dicobalt hexacarbonyl tert-butylacetylene adsorbed on bare Mo(110), intact molecule, surface coverage 0.65 nm^-2 / vdW-DF2 (remark: partly dissociated, with a bond stretched by over 18%) / closest bonding distance of adsorbate Co to surface Mo: 2.56 Å